At the rMS-RPBEl level, Ba2Ga3Al4Ge (P-4m2, #115) shows a D(E) averaged from about 0.2 eV below to about 0.2 eV above EF of 0.217 states/eV per atom.
According to SCAN+rVV10, Ti3NbC2N2 (R3m, #160) has a D(E) averaged from about 0.2 eV below to about 0.2 eV above EF of 0.355 states/eV per atom.
According to optB88-vdW, zirconium monosilicide (ZrSi) (Cmmm, #65) has a D(E) averaged from about 0.2 eV below to about 0.2 eV above EF of 0.441 states/eV per atom and a Fermi velocity averaged over the Fermi surface of 4.528 10⁵ m/s.
At the PBEsol level, PdPtSi2 (P4mm, #99) shows a D(E) averaged from about 0.2 eV below to about 0.2 eV above EF of 0.188 states/eV per atom, a Fermi velocity averaged over the Fermi surface of 7.419 10⁵ m/s, a Hill-averaged shear modulus GH of 72.09 GPa, an isotropic Young's modulus in the Voigt–Reuss–Hill (VRH) scheme of 191.8 GPa, a second-order elastic constant C11 of 220.3 GPa and a second-order elastic constant C12 of 174.3 GPa.
According to r²SCAN+SOC, neptunium (Np) (P4/nmm, #129) (+3.6% equibiaxial strain in (001)) has a D(E) averaged from about 0.2 eV below to about 0.2 eV above EF of 2.932 states/eV per atom, a Fermi velocity averaged over the Fermi surface of 1.423 10⁵ m/s and a half-trace of the in-plane stress tensor (compression negative) of 12.31 GPa.
According to r²SCAN+rVV10, Mg2Y3Al (P-3m1, #164) has a D(E) averaged from about 0.2 eV below to about 0.2 eV above EF of 0.861 states/eV per atom.
At the PBEsol level, NbCo3Ti2 (P4/mmm, #123) shows a D(E) averaged from about 0.2 eV below to about 0.2 eV above EF of 0.871 states/eV per atom.
According to PBEsol, Pd6CdSb (P4/mmm, #123) has a D(E) averaged from about 0.2 eV below to about 0.2 eV above EF of 0.677 states/eV per atom.
According to HSE06, K2ZrTaO6 (Fm-3m, #225) (+2.25% equibiaxial strain in (001)) has a D(E) averaged from about 0.2 eV below to about 0.2 eV above EF of 0.466 states/eV per atom, an E(ε) − E(0) of 16.53 meV/atom and a half-trace of the in-plane stress tensor (compression negative) of 8.146 GPa.
At the LDA+SOC level, Sr2FeIr4Ge3 (P-4m2, #115) shows a D(E) averaged from about 0.2 eV below to about 0.2 eV above EF of 0.646 states/eV per atom, a largest atomic spin magnetic moment of 2.467 Bohr magnetons and a largest single-atom μ_orb (magnitude) of 0.099 Bohr magnetons.
According to LDA, CaPt2GaPb (P4/nmm, #129) (-0.8% equibiaxial strain in (001)) has a D(E) averaged from about 0.2 eV below to about 0.2 eV above EF of 0.496 states/eV per atom.
At the PBEsol level, Mg3NbAu4 (P4/mmm, #123) (+2% (001) biaxial strain, out-of-plane dimension fixed) shows a D(E) averaged from about 0.2 eV below to about 0.2 eV above EF of 0.433 states/eV per atom, an E(ε) − E(0) of 9.662 meV/atom and a half-trace of the in-plane stress tensor (compression negative) of 4.226 GPa.
According to LDA, Zr6CrSb2 (P-62m, #189) (uniaxially strained by -0.5% along [1-100]) has a D(E) averaged from about 0.2 eV below to about 0.2 eV above EF of 0.929 states/eV per atom.
At the mBEEF level, TiInBr6 (R-3) shows a D(E) averaged from about 0.2 eV below to about 0.2 eV above EF of 0.311 states/eV per atom.
At the HSE06 level, LaPdCuGa (R3m) shows a D(E) averaged from about 0.2 eV below to about 0.2 eV above EF of 0.608 states/eV per atom and a Fermi velocity averaged over the Fermi surface of 5.447 10⁵ m/s.
According to LDA, YAg2Ga2 (I4/mmm, #139) has a D(E) averaged from about 0.2 eV below to about 0.2 eV above EF of 0.540 states/eV per atom.
At the WC level, Ti2ZnGa (P4/mmm, #123) (+3.6% equibiaxial strain in (001)) shows a D(E) averaged from about 0.2 eV below to about 0.2 eV above EF of 0.873 states/eV per atom and a Fermi velocity averaged over the Fermi surface of 2.384 10⁵ m/s.
According to TASK, CoNi4 (I4/mmm, #139) has a D(E) averaged from about 0.2 eV below to about 0.2 eV above EF of 1.148 states/eV per atom, a spin polarization near EF of -79.72 % and a largest atomic spin magnetic moment of 1.945 Bohr magnetons.
At the r2SCAN level, Sc2SbS (R-3m, #166) (cell parameters taken from Sc2BiS) shows a D(E) averaged from about 0.2 eV below to about 0.2 eV above EF of 0.469 states/eV per atom and a Fermi velocity averaged over the Fermi surface of 4.706 10⁵ m/s.
According to MN12-L, Re3Ir (Pm-3m, #221) (-1% equibiaxial strain in (001)) has a D(E) averaged from about 0.2 eV below to about 0.2 eV above EF of 0.691 states/eV per atom and a Fermi velocity averaged over the Fermi surface of 5.785 10⁵ m/s.
At the vdW-DF2 level, ZnBi2 (P-3m1, #164) (remark: doubtful) shows a D(E) averaged from about 0.2 eV below to about 0.2 eV above EF of 0.351 states/eV per atom.
According to PBEsol, Mn3Ir4Ga (Pmmm) (-2.4% biaxial strain in the (001) plane, other dimensions held) (remark: doubtful) has a D(E) averaged from about 0.2 eV below to about 0.2 eV above EF of 0.576 states/eV per atom, a spin polarization near EF of 0.77 %, a largest atomic spin magnetic moment of 2.724 Bohr magnetons, an E(ε) − E(0) of 30.32 meV/atom and a half-trace of the in-plane stress tensor (compression negative) of -16.35 GPa.
According to MS2, Ba2Pt2Pd2Sb3 (I-4m2, #119) has a D(E) averaged from about 0.2 eV below to about 0.2 eV above EF of 0.435 states/eV per atom.
According to HSE06, Y2AuMg (Fm-3m, #225) (cell parameters taken from Y2AuZn) has a D(E) averaged from about 0.2 eV below to about 0.2 eV above EF of 0.546 states/eV per atom and a Fermi velocity averaged over the Fermi surface of 5.369 10⁵ m/s.
According to r²SCAN+rVV10, PtTa2Te5Se (Cm) has a D(E) averaged from about 0.2 eV below to about 0.2 eV above EF of 0.214 states/eV per atom.
At the PBEsol level, B2 AgSc (+1% (001) biaxial strain, out-of-plane dimension fixed) shows a D(E) averaged from about 0.2 eV below to about 0.2 eV above EF of 0.865 states/eV per atom, a Fermi velocity averaged over the Fermi surface of 4.311 10⁵ m/s, an E(ε) − E(0) of 2.083 meV/atom and a half-trace of the in-plane stress tensor (compression negative) of 1.803 GPa.
According to revTPSS, MnFeCo2Ni4 (Pmm2, #25) (-3% equibiaxial strain in (001)) has a D(E) averaged from about 0.2 eV below to about 0.2 eV above EF of 0.818 states/eV per atom, a spin polarization near EF of -42.89 % and a largest atomic spin magnetic moment of 3.212 Bohr magnetons.
According to HSE06, Ti5Mo4Ir (P4/mmm, #123) has a D(E) averaged from about 0.2 eV below to about 0.2 eV above EF of 1.058 states/eV per atom.
At the r2SCAN level, Ta2Mn3Al (P4/mmm) (-2.4% biaxial strain in the (110) plane) shows a D(E) averaged from about 0.2 eV below to about 0.2 eV above EF of 0.742 states/eV per atom, a spin polarization near EF of 9.94 % and a largest atomic spin magnetic moment of 2.383 Bohr magnetons.
At the HSE06 level, K2Au (P6/mmm) shows a D(E) averaged from about 0.2 eV below to about 0.2 eV above EF of 0.326 states/eV per atom, a Fermi velocity averaged over the Fermi surface of 7.704 10⁵ m/s, a second-order elastic constant C11 of 12.50 GPa, a second-order elastic constant C12 of 19.13 GPa, a second-order elastic constant C13 of 2.13 GPa and a second-order elastic constant C33 of 25.08 GPa.
At the rSCAN level, CsMg2Pb2As3 (Pmmm, #47) shows a D(E) averaged from about 0.2 eV below to about 0.2 eV above EF of 0.107 states/eV per atom.
At the MS-PBEl level, TiIrCoCu (F-43m, #216) shows a D(E) averaged from about 0.2 eV below to about 0.2 eV above EF of 0.911 states/eV per atom, a Fermi velocity averaged over the Fermi surface of 2.164 10⁵ m/s and a largest atomic spin magnetic moment of 1.330 Bohr magnetons.